Simulation summary

- wurtzite AlN [P63mc], Al on N's site, charge +3, spin 1/2, about C1 symmetry, nucleus: Al with 2 N at 2.00 to 2.08 Å and 4 Al at 2.31 to 2.61 Å, part of the defect and with the most spin: r2SCAN on HSE06 geometries (remark: this charge is never the stable one; the isotropic part lacks core polarization) a<sub>iso</sub>(²⁷Al) 184 MHz, b(²⁷Al) = (A<sub>∥</sub> − A<sub>iso</sub>)/2 54.4 MHz
- α-Al2O3 [R-3c], As on Al's site, charge -1, spin 1/2, about C3 symmetry, nucleus: Al with 6 O at 1.79 to 1.99 Å, 3.94 Å from the atom with the most spin, mean of 3 alike: r2SCAN on HSE06 geometries (remark: the isotropic part lacks core polarization) a<sub>iso</sub>(²⁷Al) 1.94 MHz, b(²⁷Al) = (A<sub>∥</sub> − A<sub>iso</sub>)/2 0.40 MHz